Simulation summary

| Crystal | Case | Method | Remark | Result |
|---|---|---|---|---|
| a CuInP2S6-type monolayer of CuYP2Se6 | in a form with no polar shift, on the polar form's lattice | r2SCAN meta-GGA | not checked against measurements | energy relative to the polar phase 105.47 meV per 10-atom cell |
| gas-phase dissociative ionization e⁻ + ZnEt2(AsH3) → ZnEt(AsH3) + C2H5⁺ + 2 e⁻ | - | CCSD(T)//ωB97X-D3(BJ) | not checked against measurements | 0 K thermochemical threshold energy 11.06 eV |
| Ti(CH3CH(CH3)O)4 adsorbed on Si/Ti-terminated C54-TiSi2(131) (axes a < b < c) | - | detailed balance with unit sticking on rev-vdW-DF2 | this method missed its lab check on binding energies | log10 of the rate constant for desorption in s⁻¹ at 200 °C -17.5; log10 of the rate constant for desorption in s⁻¹ at 300 °C -10.8; log10 of the rate constant for desorption in s⁻¹ at 400 °C -6.0 |
| bare tetragonal SrTiO3(001), TiO2-ended | ordered monolayer of the thiol C8H18S (R-SH → RS* + H*, R = octyl, H* on a surface anion), 3.3 molecules per nm², 1 per cell | rev-vdW-DF2 | this kind of calculation missed its lab check | monolayer height, measured from the uncoated surface's highest atom to the molecules' highest atom with H omitted 8.6 angstrom |